Simulation summary

Crystal, Symmetry, System, Theory, Remark, Result
hafnium-doped wurtzite ZnO (2.08% of the cation sites) with 2.08% compensating cation vacancies, -, "σ = 0, single SQS configuration, Zn46HfO48", r2SCAN+rVV10, not checked against measurements, square of the thickness-mode electromechanical coupling factor kt 12.8 %
"atomic N/Ru(0001), clean surface", -, 0.99 adsorbates per nm², RPBE, the same calculation in r2SCAN+rVV10 missed its lab check, "adsorption energy, defined as E(adsorbate/surface) − E(surface) − E(free adsorbate) -5.89 eV; E_ads (vs. ½ N2) -0.83 eV"
a free-standing (0001) film of 5 cation layers cut from layered hexagonal (P63/mmc) GaN, -, "indexed on a 3.3 × 3.3 × 4.7 Å cell, bare", HSE06 on r2SCAN+rVV10 geometries, not checked against measurements; the k-mesh can miss a band edge, two-surface average ionization energy (IE) 5.69 eV; electron affinity averaged over both surfaces 2.76 eV; calculated electronic band gap (counting any surface states) 2.93 eV
H2S adsorbed on α-quartz SiO2(10-10) with 7.6 vicinal silanols per nm², -, "undissociated, 0.76 molecules/nm²", r2SCAN+rVV10, -, net Bader charge of the adsorbate 0.06 e; vacuum energy level shift on adsorption -0.09 eV
electron-impact cracking of CClBr2 gas to CClBr⁺ + Br + 2e⁻, -, -, ωB97M-V//ωB97X-D3(BJ), not checked against measurements, minimum energy thermochemically required for the reaction at 0 K 11.15 eV
gaseous AlI2, -, name: aluminium diiodide, PBE0-D3(BJ)//ωB97X-D3(BJ), -, adiabatic ionisation potential (AIP) 7.28 eV
H-terminated AlN(000-1), -, "reaction Ga(CH3)3(g) + H* → Ga(CH3)2* + CH4(g) (exchange with a surface group; the molecule's C atom bonds to the surface group's H atom, and the rest of the molecule stays on the surface) at a surface N atom, 0.75 ML H coverage, 1.00 nm² surface cell", transition-state theory on rev-vdW-DF2//r2SCAN+rVV10, not checked against measurements, "decadic logarithm of the rate per available site in 1/s, from the gas phase over the barrier, at 1 Torr and 1100 °C 0.6; decadic logarithm of the rate per available site in 1/s, from the gas phase over the barrier, at 1 Torr and 1350 °C 0.6; decadic logarithm of the rate per available site in 1/s, from the gas phase over the barrier, at 1 Torr and 1600 °C 0.6; base-10 logarithm of the rate constant (s⁻¹) at 1100 °C, with the adsorbed state as the initial state 9.4; base-10 logarithm of the rate constant (s⁻¹) at 1350 °C, with the adsorbed state as the initial state 10.1; base-10 logarithm of the rate constant (s⁻¹) at 1600 °C, with the adsorbed state as the initial state 10.7"
an isolated pair of neutral As and Pd atoms, -, "lowest electronic state found, spin-unrestricted", scalar-relativistic r2SCAN, -, ⟨S**2⟩ at r = 0.3 Å 1.76; ⟨S**2⟩ at r = 0.35 Å 0.75; ⟨S**2⟩ at r = 0.4 Å 0.75; ⟨S**2⟩ at r = 0.45 Å 0.76; ⟨S**2⟩ at r = 0.5 Å 0.76; ⟨S**2⟩ at r = 0.6 Å 0.76
Pt, No. 225, Zn substituting for Pt at an intrinsic stacking fault (ISF) on (111), DFT-r2SCAN, this method missed its lab check, "change in fault energy per 1% of sites, estimated for a dilute random solid solution -3.8 mJ/m²"
SiH4 adsorbed on clean cubic TaN(100) (distorted), -, "undissociated, 0.65 molecules/nm²", vdW-DF2, "distant slab atoms move, so it may depend on the cell's size; the thin slab distorts; the surface is metastable, as it has a lower form; at best metastable, as a reacted form is lower in r2SCAN+rVV10", shortest bond from adsorbate H to surface Ta 1.94 Å
pair of neutral Ne and Se atoms in vacuum, -, "lowest-energy electronic solution found, vs. two non-interacting atoms", scalar-relativistic MP2, not checked against measurements, V(r = 1 Å) 51.73 eV; V(r = 1.1 Å) 32.08 eV; V(r = 1.2 Å) 20.41 eV; V(r = 1.3 Å) 13.34 eV; V(r = 1.4 Å) 8.984 eV; V(r = 1.5 Å) 6.254 eV
gas-phase dissociative ionization e⁻ + GaMe(NH2) → Ga(NH2) + CH3⁺ + 2 e⁻, -, -, CCSD(T)//ωB97X-D3(BJ), not checked against measurements, minimum energy thermochemically required for the reaction at 0 K 10.88 eV
monoclinic ZrO2(010) sandwiched between TiN(001) electrodes with an excess of 5.5 O atoms/nm², -, Ti atom (bonded to 3 O at 1.91 to 2.05 Å and 3 N at 1.97 to 2.21 Å; bonded to the added N; 0.9 Å outside the electrode's outer plane) at interstitial N (0.7 Å outside the electrode's outer plane) in a stack, DFT-r2SCAN, one small model of the interface; includes a wider rearrangement of the stack, topological (Bader) charge of Ti in the ground state 2.19 e
single S dopant replacing a host atom 2.2 Å under the Ta(110) surface, -, -, r2SCAN+rVV10 on rescaled rev-vdW-DF2 geometries, the same calculation in rev-vdW-DF2 missed its lab check on pure metals, "substitution energy ΔE_sub (S reservoir: H2S gas minus H2, Ta reservoir: solid Ta) -0.05 eV; segregation energy E_seg with respect to the same type of site at a depth of 4.6 Å (negative if this site is favoured) -0.23 eV"
single Nb atom on suspended single-layer 1H-MoS2 with one V_S in the top face, -, "at its adsorption site for approach from above, sheet supercell of 80 atoms", HSE06+rVV10 on r2SCAN+rVV10 geometries, -, "top filled electronic level, measured from the vacuum level on the side where the atom sits -5.45 eV; bottom empty electronic level, measured from the vacuum level on the side where the atom sits -3.99 eV"
Si(CH3)(OH)2–OSiH3 in aqueous solution, -, "starting structure, before any attack on the bond at the dash", B3LYP-D4/C-PCM, -, Si-O bond distance (bond to the leaving group) 1.635 Å